DFT results

Within DFT-r2SCAN, hexagonal Ga3Pt2IrLa3 (P-62m, #189) is found to have an imaginary dielectric function ε_2 (interband only) at 0.5 eV of 72, an imaginary dielectric function ε_2 (interband only) at 0.75 eV of 57, an imaginary dielectric function ε_2 (interband only) at 1 eV of 28, an imaginary dielectric function ε_2 (interband only) at 1.25 eV of 22, an imaginary dielectric function ε_2 (interband only) at 1.5 eV of 23 and an imaginary dielectric function ε_2 (interband only) at 2 eV of 14. Within DFT-r2SCAN, Pd12Cu3In (P4/mmm) is found to have an imaginary dielectric function ε_2 (interband only) at 0.5 eV of 79, an imaginary dielectric function ε_2 (interband only) at 0.75 eV of 44, an imaginary dielectric function ε_2 (interband only) at 1 eV of 33, an imaginary dielectric function ε_2 (interband only) at 1.25 eV of 27, an imaginary dielectric function ε_2 (interband only) at 1.5 eV of 24 and an imaginary dielectric function ε_2 (interband only) at 2 eV of 17. Within DFT-r2SCAN, tetragonal CoMnYB2 (I-4m2, #119) is found to have an imaginary dielectric function ε_2 (interband only) at 3 eV of 13 and an imaginary dielectric function ε_2 (interband only) at 5 eV of 9.1. tetragonal In2ZnMg6 (P42/mnm, #136) was studied in DFT-r2SCAN, where its imaginary dielectric function ε_2 (interband only) at 3 eV equals 4.9 and its imaginary dielectric function ε_2 (interband only) at 5 eV equals 1.0. orthorhombic SnAu (Cmcm, #63) was studied in DFT-r2SCAN, where its imaginary dielectric function ε_2 (interband only) at 0.5 eV equals 50, its imaginary dielectric function ε_2 (interband only) at 0.75 eV equals 44, its imaginary dielectric function ε_2 (interband only) at 1 eV equals 50, its imaginary dielectric function ε_2 (interband only) at 1.25 eV equals 36, its imaginary dielectric function ε_2 (interband only) at 1.5 eV equals 23 and its imaginary dielectric function ε_2 (interband only) at 2 eV equals 11. Within DFT-r2SCAN, trigonal Au2NbTi3C2 (P3m1, #156) is found to have an imaginary dielectric function ε_2 (interband only) at 0.5 eV of 62, an imaginary dielectric function ε_2 (interband only) at 0.75 eV of 69, an imaginary dielectric function ε_2 (interband only) at 1 eV of 56, an imaginary dielectric function ε_2 (interband only) at 1.25 eV of 32, an imaginary dielectric function ε_2 (interband only) at 1.5 eV of 25 and an imaginary dielectric function ε_2 (interband only) at 2 eV of 15. Within DFT-r2SCAN, hexagonal Ga2RuY6 (P-62m, #189) is found to have an imaginary dielectric function ε_2 (interband only) at 0.5 eV of 60, an imaginary dielectric function ε_2 (interband only) at 0.75 eV of 42, an imaginary dielectric function ε_2 (interband only) at 1 eV of 34, an imaginary dielectric function ε_2 (interband only) at 1.25 eV of 29, an imaginary dielectric function ε_2 (interband only) at 1.5 eV of 23 and an imaginary dielectric function ε_2 (interband only) at 2 eV of 13. Within DFT-r2SCAN, Rh4Si3As (Pm) is found to have an imaginary dielectric function ε_2 (interband only) at 0.5 eV of 9.3, an imaginary dielectric function ε_2 (interband only) at 0.75 eV of 7.7, an imaginary dielectric function ε_2 (interband only) at 1 eV of 7.3, an imaginary dielectric function ε_2 (interband only) at 1.25 eV of 6.7, an imaginary dielectric function ε_2 (interband only) at 1.5 eV of 9.2 and an imaginary dielectric function ε_2 (interband only) at 2 eV of 16. Within DFT-r2SCAN, Pd3Pt2Au4 (C2/m) is found to have an imaginary dielectric function ε_2 (interband only) at 0.5 eV of 91, an imaginary dielectric function ε_2 (interband only) at 0.75 eV of 66, an imaginary dielectric function ε_2 (interband only) at 1 eV of 42, an imaginary dielectric function ε_2 (interband only) at 1.25 eV of 30, an imaginary dielectric function ε_2 (interband only) at 1.5 eV of 24 and an imaginary dielectric function ε_2 (interband only) at 2 eV of 17. Within DFT-r2SCAN, Ca2ZnSi3 (Fmmm) is found to have an imaginary dielectric function ε_2 (interband only) at 3 eV of 17 and an imaginary dielectric function ε_2 (interband only) at 5 eV of 8.4. Within DFT-r2SCAN, Sr2Pt4GaAs3 (P-4m2) is found to have an imaginary dielectric function ε_2 (interband only) at 3 eV of 7.3 and an imaginary dielectric function ε_2 (interband only) at 5 eV of 6.3. CuZr2S4 (Fd-3m) was studied in DFT-r2SCAN, where its imaginary dielectric function ε_2 (interband only) at 3 eV equals 5.0 and its imaginary dielectric function ε_2 (interband only) at 5 eV equals 5.6. Within DFT-r2SCAN, tetragonal PtNiCo2 (I-4m2, #119) is found to have an imaginary dielectric function ε_2 (interband only) at 0.5 eV of 77, an imaginary dielectric function ε_2 (interband only) at 0.75 eV of 49, an imaginary dielectric function ε_2 (interband only) at 1 eV of 44, an imaginary dielectric function ε_2 (interband only) at 1.25 eV of 37, an imaginary dielectric function ε_2 (interband only) at 1.5 eV of 30 and an imaginary dielectric function ε_2 (interband only) at 2 eV of 25. Within DFT-r2SCAN, MnIrPd6 (Fm-3m) is found to have an imaginary dielectric function ε_2 (interband only) at 3 eV of 13 and an imaginary dielectric function ε_2 (interband only) at 5 eV of 5.0. tetragonal AlIrSr (P4/nmm, #129) was studied in DFT-r2SCAN, where its imaginary dielectric function ε_2 (interband only) at 3 eV equals 13 and its imaginary dielectric function ε_2 (interband only) at 5 eV equals 4.7. cubic Cu4ScY (F-43m, #216) was studied in DFT-r2SCAN, where its imaginary dielectric function ε_2 (interband only) at 0.5 eV equals 63, its imaginary dielectric function ε_2 (interband only) at 0.75 eV equals 35, its imaginary dielectric function ε_2 (interband only) at 1 eV equals 30, its imaginary dielectric function ε_2 (interband only) at 1.25 eV equals 22, its imaginary dielectric function ε_2 (interband only) at 1.5 eV equals 17 and its imaginary dielectric function ε_2 (interband only) at 2 eV equals 13.